Computed values

Compound, Symmetry, Case, Functional, Result
Al8P7As, F-43m, -, AM05, hole effective mass (harmonic mean over directions) 0.328 m_e
FePt2Ni, P4/mmm, "(001) biaxial strain, ε_∥ = +1%, ε_⊥ = 0", DFT-PBEsol, DOS within ~0.2 eV of E_F 0.882 states/eV per atom; Fermi-surface average of v_F 3.236 10⁵ m/s; spin polarization near the Fermi level -55.56 %; largest on-site spin moment 3.199 μB; E_strained − E_unstrained 4.491 meV/atom; mean biaxial stress (tension positive) 5.265 GPa
KMgN3O6, R3, -, DFT (r2SCAN), V/N 12 Å3/atom
Ag3Zn, I4/mmm, -, r2SCAN+SOC, calculated band gap 0.0 eV
Si3C, R3m, at a pressure of 10 GPa, DFT-PBEsol, calculated band gap 0.0 eV
Ca2Rh2Hg, Immm, -, PET-OMAD-S (machine-learned potential), G_Hill 26.97 GPa; Young's modulus (Voigt–Reuss–Hill average) 72.69 GPa; Hill-averaged Poisson ratio 0.347; isotropic aggregate V_P 3.873 km/s; transverse sound velocity v_t of the polycrystalline aggregate 1.873 km/s; Debye temperature from elastic constants 227.1 K
RbLi2F3, Immm, -, PET-MAD-S 1.6 (machine-learned potential), G_Hill 21.46 GPa; Young's modulus (Voigt–Reuss–Hill average) 56.48 GPa; Hill-averaged Poisson ratio 0.316; isotropic aggregate V_P 4.731 km/s; transverse sound velocity v_t of the polycrystalline aggregate 2.454 km/s; Debye temperature from elastic constants 355.8 K
Mg2GeZnO4, Pmm2, lattice parameters set to Mg2SnZnO4 values, r2SCAN+rVV10, lowest optical phonon frequency at Γ (imaginary shown as negative) -282.2 cm^-1